According to HSE06, SrPbCu$_{2}$Sb$_{2}$ in P$\bar{3}$m1, No. 164 has an average DOS within approximately ±0.2 eV of the Fermi level of 0.080 states/eV per atom, a G$_{VRH}$ of 30.97 GPa, a VRH Young's modulus of 77.73 GPa, an elastic stiffness constant C$_{11}$ of 112.8 GPa, an elastic stiffness constant C$_{12}$ of 41.57 GPa and an elastic stiffness constant C$_{13}$ of 31.66 GPa.
According to vdW-DF2, Sr$_{2}$Mn$_{2}$OS$_{2}$F$_{2}$ in I4/mmm, No. 139 has a ΔE$_{f}$ of -2.49 eV/atom.